Computed values

| crystal | space group | method | remark | net spin moment [μB/atom] |
|---|---|---|---|---|
| anti-post-perovskite V3PN | - | PBE | - | 0.00 |
| 9R-barium manganese trioxide | R-3m | r2SCAN | - | 0.00 |
| Ta5Zn18 | P-3m1 | r2SCAN | - | 0.00 |
| MnO2 | R-3m | r2SCAN+U | the magnetic order is undecided | 1.00 |
| NiPaSi | P63/mmc | r2SCAN | - | 0.24 |
| ZrTe3 | P21/m | rev-vdW-DF2 | - | 0.00 |
| CrCd3Te4 | I-42m | r2SCAN | - | 0.50 |
| anti-ThCr2Si2-type BiGd2O2 | - | r2SCAN | - | 0.00 |